Calculated properties

Si dangling bond (backed by three O) with As in place of the Si near the interface of SiO2 on Si(110), 4.3 Å into the a-SiO2 from interface 2
functional: HISS
remark: one site in one model; shallow levels aren't counted
thermodynamically stable charge state across the entire band gap of Si: 0.00 e